Computed values

Crystal, Method, Remark, Valence offset (film less substrate) [eV], Conduction offset (film less substrate) [eV]
film of MgO2H2(0001) on CaZn2As2(0001), r2SCAN+rVV10 with HSE06 band edges, -, -2.00, 3.33
film of cubic zinc sulfide (110) on niobium pentoxide (100), r2SCAN+rVV10 with HSE06 band edges, -, 2.21, 1.51
Fm-3m CaF2(110) on I-42d CuInS2(110), r2SCAN+rVV10 with HSE06 band edges, -, -4.94, 3.37
film of copper aluminum disulfide (103) on copper indium sulfide (103), r2SCAN+rVV10 with HSE06 band edges, -, -0.329, 1.62
film of magnesium iodide (0001) on Ag2GeS3(100), r2SCAN+rVV10 with HSE06 band edges, -, -0.660, 1.86
"Fd-3m MgAl2O4(110) on Pm-3m BaZrO3(110), fit 2", r2SCAN+rVV10 with HSE06 band edges, -, -0.739, 1.85
film of zinc oxide (11-20) on InGa3N4(010) [wurtzite (11-20)], r2SCAN+rVV10 with HSE06 band edges, -, -0.922, -0.588
F-43m ZnS(110) on P-3m1 Ge2Sb2Te5(0001), r2SCAN+rVV10 with HSE06 band edges, -, -1.85, 1.22
Fm-3m Xe(111) on Pmn21 Ag3PS4(010), r2SCAN+rVV10 with HSE06 band edges, -, -1.99, 2.68
film of cubic copper(I) iodide (110) on NbRuSb(110), r2SCAN+rVV10 with HSE06 band edges, -, -0.562, 1.00
"film of magnesium fluoride (100) on Ba2ZnN2(001), fit 3", r2SCAN+rVV10 with HSE06 band edges, -, -8.58, -0.127
"film of calcium titanate (001) on gadolinium aluminate (001), fit 3", r2SCAN+rVV10 with HSE06 band edges, 4f levels left out, -0.174, -3.08
film of potassium magnesium fluoride (100) on Ho2O2Se(0001), r2SCAN+rVV10 with HSE06 band edges, 4f levels left out, -4.94, 1.89
film of tetragonal zirconia(101) on Y3TaO7(110), r2SCAN+rVV10 with HSE06 band edges, -, -0.567, 0.0599
film of calcium hexafluoroplatinate (01-12) on manganese phosphorus trisulfide (001), r2SCAN+rVV10 with HSE06 band edges, -, -2.63, -0.971
film of Ca3PN(110) on aluminum fluoride (10-14), r2SCAN+rVV10 with HSE06 band edges, -, 8.11, -1.02
"film of cubic cadmium sulfide (110) on MgTe2O5(110), fit 2", r2SCAN+rVV10 with HSE06 band edges, -, 0.454, -0.707
film of zinc oxide (10-10) on arsenic telluride (100), r2SCAN+rVV10 with HSE06 band edges, -, -1.51, 0.351
film of gallium arsenide (110) on boron(11-20), r2SCAN+rVV10 with HSE06 band edges, -, -0.862, -1.61
"film of mercuric fluoride (110) on tricalcium tungstate (001), fit 2", r2SCAN+rVV10 with HSE06 band edges, -, -0.752, -2.89
film of titanium dioxide (100) (P4_2/mnm) on barium sulfide (100), r2SCAN+rVV10 with HSE06 band edges, -, -2.36, -2.05
film of barium fluoride (111) on lead selenide (111), r2SCAN+rVV10 with HSE06 band edges, -, -5.15, 3.37
film of sodium iodide (100) on barium selenide (100), r2SCAN+rVV10 with HSE06 band edges, -, -0.455, 1.35
film of xenon(100) on CuPN2(101), r2SCAN+rVV10 with HSE06 band edges, -, -2.66, 1.02
film of cadmium chloride (0001) on tetragonal lead titanate (100), r2SCAN+rVV10 with HSE06 band edges, -, -2.83, -0.829
film of barium oxide (100) on strontium titanate (100), r2SCAN+rVV10 with HSE06 band edges, -, 0.212, 0.104
film of lithium fluoride (100) on manganese selenide (100), r2SCAN+rVV10 with HSE06 band edges, -, -5.87, 3.78
"film of sodium chloride (100) on PrSF(001), fit 2", r2SCAN+rVV10 with HSE06 band edges, 4f levels left out, -1.29, 3.31
film of potassium magnesium fluoride (100) on strontium orthotitanate (001), r2SCAN+rVV10 with HSE06 band edges, -, -3.61, 2.65
film of calcium titanate (010) on triclinic HZO(001) [baddeleyite (001)], r2SCAN+rVV10 with HSE06 band edges, -, 1.02, -0.419
film of gallium fluoride (0001) on cadmium telluride (111)B, r2SCAN+rVV10 with HSE06 band edges, -, -5.33, 1.14
Fm-3m KCl(100) on Fm-3m MgO(100), r2SCAN+rVV10 with HSE06 band edges, -, -1.42, -1.52